Simulation summary

monoclinic MoKO₂N (space group Cm, No. 8); DFT-r2SCAN; volumetric mass density 4.09 g/cm^3; cohesive energy (E_coh) 5.01 eV atom⁻¹
orthorhombic AlZnSbSe (space group Pmm2, No. 25); r²SCAN+rVV10; volumetric mass density 4.72 g/cm^3; formation energy ΔEcp relative to the most competing phases 70 meV per atom; cohesive energy (E_coh) 3.19 eV atom⁻¹
rhombohedral Hg₄Ba₃Te (space group R-3m, No. 166); DFT-r2SCAN; volumetric mass density 7.80 g/cm^3; formation energy ΔEcp relative to the most competing phases 42 meV per atom; cohesive energy (E_coh) 2.21 eV atom⁻¹; DOS(EF) 0.69 per eV per atom
monoclinic WI₂F₆ (space group C2/m, No. 12); optB86b-vdW; volumetric mass density 4.49 g/cm^3; formation energy ΔEcp relative to the most competing phases 33 meV per atom; DOS(EF) 0.02 per eV per atom
hexagonal AlNb₃Zr₂ (space group P6₃/mmc, No. 194); DFT-PBEsol; volumetric mass density 7.09 g/cm^3; DOS(EF) 1.43 per eV per atom
Cs2MgI2Cl2 (space group I4/mmm); r²SCAN+rVV10; volumetric mass density 4.04 g/cm^3; formation energy ΔEcp relative to the most competing phases 20 meV per atom; cohesive energy (E_coh) 3.24 eV atom⁻¹
Cs2Ba2SnTe (space group Pmc21), no spin; DFT-r2SCAN; volumetric mass density 4.34 g/cm^3; cohesive energy (E_coh) 2.75 eV atom⁻¹
hexagonal Ni₃Ta₂Ge (space group P6₃/mmc, No. 194); DFT-r2SCAN; volumetric mass density 12.80 g/cm^3; cohesive energy (E_coh) 5.99 eV atom⁻¹; DOS(EF) 0.512 per eV per atom
cubic Re₃Li₂RbO₁₂ (space group P2₁3, No. 198), nonmagnetic calculation; DFT-r2SCAN; volumetric mass density 4.54 g/cm^3; cohesive energy (E_coh) 5.34 eV atom⁻¹
tetragonal SrHCl (strontium hydride chloride) (space group P4/nmm, No. 129); r²SCAN+rVV10; volumetric mass density 3.57 g/cm^3; formation energy ΔEcp relative to the most competing phases -55 meV per atom; cohesive energy (E_coh) 3.75 eV atom⁻¹ [expt.: density 3.52 g/cm³ (PbFCl type)]
triclinic Rb₄GeSi₂Te₆ (space group P1, No. 1); DFT-r2SCAN; volumetric mass density 3.98 g/cm^3; formation energy ΔEcp relative to the most competing phases 39 meV per atom; cohesive energy (E_coh) 3.01 eV atom⁻¹
tetragonal SnSrS₂ (space group P4/mmm, No. 123); DFT-r2SCAN; volumetric mass density 4.30 g/cm^3; cohesive energy (E_coh) 4.17 eV atom⁻¹